First-principles data

Q: What does r²SCAN on r²SCAN+rVV10 geometries give for a surface O atom (bonded to Cl of the adsorbate; 1.3 Å above the adsorbate-free surface's top heavy atom) beside reacted ClF3 (split into ClFO (with O from the slab, with no bond to the surface) and 2 × F (on Si)) on dried amorphous SiO2, with strained, exposed Si and 1.4 free OH per nm² (coverage 0.69 per nm²) (remark: one small patch, and a learned potential made the glass; the surface is metastable, as it has a lower form; other products may be lower; less sure, as electrons probably drifted into a level that the hole pulls down)?
A: The Bader charge of O with the core hole (hole charge included) is -0.44 e.

Task: estimate the HSE06 hybrid DFT result for a vacancy of O in HfSiO4 (I41/amd) (charge +1, spin 1/2, about Cs symmetry, nucleus: O with 1 Si at 1.66 Å and 2 Hf at 2.14 to 2.26 Å, 3.88 Å from the atom with the most spin) (remark: this charge is never the stable one).
Answer: a_iso(¹⁷O) -8.34 MHz, ¹⁷O anisotropic hfi parameter (A∥ − a)/2 -1.59 MHz, spin-up minus spin-down electron count in the atom's Voronoi cell 0.030 electrons, PAW-sphere s spin population of the atom 0.001 electrons and p-projected spin magnetization within the atom's PAW sphere 0.006 electrons

Q: What does DD-PBE0 on HSE06 geometries give for C on O's site next to interstitial H in monoclinic ZrO2 (P21/c) (charge 0, spin 1/2, on the O site with 3 Zr at a mean 2.09 Å, about C1 symmetry, nucleus: O with 4 Zr at 2.16 to 2.27 Å, 2.88 Å from the atom with the most spin) (remark: this charge is never the stable one)?
A: The a_iso(¹⁷O) is -11.6 MHz, the ¹⁷O anisotropic hfi parameter (A∥ − a)/2 is -4.30 MHz, the electric quadrupole interaction constant eQV_zz/h of O-17 is -0.72 MHz and the spin-up minus spin-down electron count in the atom's Voronoi cell is 0.031 electrons.

Task: estimate the HSE06 ΔSCF result for an O atom (bonded to 1 Si at 1.58 Å and 1 In at 1.98 Å with an angle of 141°; 2.1 Å into the amorphous SiO2 from the interface) in a stack of a-SiO₂ on a-InGaZnO₄ (remark: atoms' shifts narrowly missed their lab check; one small model of the interface; includes this model's interface dipole).
Answer: O 1s XPS peak shift towards higher binding energy from the average position inside the amorphous InGaZnO₄ -0.26 eV

Task: estimate the ωB97M-V without VV10//ωB97X-D3(BJ) result for gaseous TiH4 (name: titanium tetrahydride).
Answer: molecular dipole moment 0.00 D

Q: What does r2SCAN meta-GGA give for an O atom (bonded to 4 Zn; 2.27 Å from the defect) at interstitial H (charge -1; as a hydroxyl; nearest metals Ga at 2.3 Å, Zn at 2.4 Å, Zn at 2.5 Å, Zn at 2.6 Å and Zn at 2.6 Å) in amorphous In-Ga-Zn-O (In:Ga:Zn = 1:3:6) (remark: not checked against measurements; a learned potential made the glass; metals trap two of the electrons, and in HSE06 such forms are almost never as stable as charge +1; includes a lasting rearrangement of the glass; without the cell's charged background, about 0.2 eV higher per unit of positive charge; with the core hole its sign may differ)?
A: The initial-state contribution to the O 1s binding energy shift from the average over O atoms in the defect-free film is -0.44 eV and the ΔE_B(O 1s, initial state) with respect to the same site in the defect-free cell is -0.49 eV.

Q: What does optB88-vdW//rev-vdW-DF2 give for a HI surface species on ScSi(010) with Sc and Si in the topmost layer (axis lengths c < a < b) (remark: the same calculation in rev-vdW-DF2 missed its lab check)?
A: The adsorption energy ΔE_ads (exothermic negative) is -0.73 eV.

Task: estimate the rev-vdW-DF2 result for an ordered monolayer of the phosphonic acid C11H25O3P (R-PO(OH)2 → RPO3H* + ½ H2, R = undecyl) on clean (100) facet of TiN (remark: not checked against measurements; a small difference, which magnifies errors).
Answer: reaction energy per additional molecule as coverage goes from 3.20 to 3.74 nm⁻² (negative if favourable) -4.2 eV and reaction energy per additional molecule as coverage goes from 3.74 to 4.48 nm⁻² (negative if favourable) -4.1 eV

Q: What does DD-r²SCAN give for the (V_{Ga}–N_{O}) defect complex in InGaZnO₄ (P2/m) (no cation disorder, lowest-energy defect geometry at each charge) (remark: the pair may not be bound; the supercell may bias an open shell's anisotropy; not checked against measurements)?
A: The strain derivative of the defect formation energy, dE_f/dε, for biaxial tension in the (001) plane, q = -3, E_F at the VBM is -290 meV/% and the linear coefficient of E_f(ε) for uniaxial stress in the [100] direction, ε > 0 in tension, charge state -3, ε_F at the VBM is -40 meV/%.

Task: estimate the LAK + defect scattering theory result for W_{Ni} in Ni₂Al₃ (P-3m1) (remark: not checked against measurements).
Answer: direction-averaged residual resistivity per atomic percent in the dilute limit 63.2 μΩ cm per at.%

Q: What does ωB97M(2)//PBE0-D3(BJ) give for the gas-phase reaction TiCl3(OtBu) → TiCl3(OH) + Me2C=CH2 (remark: not checked against measurements)?
A: The reaction enthalpy at 298 K is 104.1 kJ/mol.

Q: What does ωB97M-V/SMD//B3LYP-D4 give for intermediate 2 of the aqueous InCl₂(H₂O)-SbH₂ + HF reaction (In-Sb bond breaking, cluster model of InSb) (3 further explicit waters, etchant at 1 mol/L, a path on which the metal first binds the new group; at this point: with the bond whole and a new group other than water on the metal)?
A: The WBI of the In–Sb bond to the leaving group is 0.53, the net atomic charge of the indium centre from intrinsic atomic orbitals is 1.20 e, the leaving Sb atom charge (IAO) is 0.55 e and the new-bond In–F Wiberg index is 0.37.